{"compound": "amorphous Si3N4 with 4.3 NH2 and 4.3 NH per nm²", "system": "reaction [C8H18O3P]* + Mo(CO)6 → [C8H18O3P]Mo(CO)5* + CO at a full inhibitor layer of octylphosphonic acid (bound by OctPO3H2 + NH2* → PC8H18O3* + NH3; 4.3 per nm²), less one molecule per cell,, 1.16 nm² cell, gas at 10 Pa", "method": "transition-state theory on ωB97M-V//r²SCAN+rVV10", "remark": "not checked against measurements; its edge-sharing tetrahedra may be unusually reactive; one patch of a glass that a learned potential made; the reference layer relaxed to a lower form; the slab has a lower form; with estimated vibrations", "log10 of the net turnover frequency in s⁻¹ at 150 °C, neglecting competing reactions": -15.7, "log10 of the net turnover frequency in s⁻¹ at 250 °C, neglecting competing reactions": -12.8, "log10 of the net turnover frequency in s⁻¹ at 350 °C, neglecting competing reactions": -10.7}
{"compound": "bare Cu(111)", "system": "reaction Ru(PhEt)(Et-chd) → Ru(Et-chd)* + PhEt* (Ru(PhEt)(Et-chd) = (1-ethyl-1,4-cyclohexadiene)(ethylbenzene)ruthenium) at a full inhibitor layer of butanethiol (bound by BuSH → C4H9S* + ½ H2; 6.1 per nm²), 1.48 nm² cell, gas at 10 Pa", "method": "transition-state theory on rev-vdW-DF2//r²SCAN+rVV10", "remark": "not checked against measurements; a surface atom is drawn up, over an unknown barrier; from a constrained structure, not a true saddle; its electronic state is in doubt; the final products' energy is unknown; the top may be a constrained point on the way into the layer; with estimated vibrations", "log10 of the net turnover frequency in s⁻¹ at 150 °C, neglecting competing reactions": -37.0, "log10 of the net turnover frequency in s⁻¹ at 250 °C, neglecting competing reactions": -29.8, "log10 of the net turnover frequency in s⁻¹ at 350 °C, neglecting competing reactions": -24.9}